DFT results

Within GGA-PBEsol, KSr$_{2}$AsO [P4/mmm] is found to have an elastic Debye temperature θ$_{D}$ of 325.4 K.
Within LDA, Cs$_{2}$CaI$_{3}$Cl [Immm] is found to have a theoretical E$_{g}$ (direct) of 3.772 eV.
Ti$_{2}$MoRu [Fm$\bar{3}$m] was studied in r²SCAN, where its total EPC strength λ equals 0.493 and its conduction-electron mean free path at 300 K equals 6.314 nm.
Within WC, Hf$_{3}$AuCu$_{2}$ [P4/mmm] is found to have a density of states within about 0.2 eV of the Fermi energy of 1.154 states/eV per atom.
Within r²SCAN+D3(BJ)-ATM, 8H-SiC [P63mc] (-1.5% uniaxial strain along [1-100]) is found to have a wavenumber of the lowest-lying optical phonon at the Brillouin zone centre (negative if imaginary) of 114.0 cm-1, an orientationally averaged electronic relative permittivity ε$_{r}$,∞ of 6.554 and a directionally averaged long-wavelength refractive index of 2.560. Measurements on unstrained SiC (3C, F-43m) find an electronic permittivity of 6.52 (index squared extrapolated to zero photon energy, refractive index extrapolation). Measurements on unstrained SiC (α, P63mc) find a refractive index of 2.68.
Ti$_{6}$NiAs$_{2}$ [P$\bar{6}$2m] was studied in r²SCAN, where its electron-phonon resistivity at 300 K equals 60.0 μΩ cm.
Within PBEsol on HSE06 bands+SOC, InAlN2 [Pmc21] is found to have an orientation-averaged electron mobility at 300 K of 746.6 cm² V⁻¹ s⁻¹, a mean mobility of electrons parallel to the strained plane at T = 300 K of 715.3 cm² V⁻¹ s⁻¹, a μ$_{e}$,⊥(300 K) along the strain-plane normal of 809.3 cm² V⁻¹ s⁻¹, a directionally averaged hole mobility at 300 K of 44.28 cm² V⁻¹ s⁻¹, an average hole mobility in the strained plane at 300 K of 58.60 cm² V⁻¹ s⁻¹ and an out-of-plane hole mobility at 300 K (normal to the strain plane) of 15.65 cm² V⁻¹ s⁻¹.
SrMgNiGa [R3m] was studied in r²SCAN+SOC, where its volume per atom equals 23.2 Å³ per atom.
CsKPbF6 [P3m1] was studied in GGA-PBEsol, where its enthalpy of formation equals -2.41 eV/atom.
Ca$_{2}$AlTaO$_{6}$ [Fm$\bar{3}$m] was studied in MACE-MPA-0 (machine-learned potential), where its volume per atom equals 11.6 Å³ per atom.
LuCoH$_{6}$ [R$\bar{3}$m] ((0001) biaxial strain, ε = +1.5%) was studied in DD-RSH-CAM, where its theoretical E$_{g}$ (direct) equals 3.635 eV.
Within SevenNet-0 (machine-learned potential), Ca$_{3}$As$_{2}$P [P$\bar{6}$2m] (uniaxial strain ∥ [0001]: +0.75%) is found to have a volume per atom of 26.2 Å³ per atom.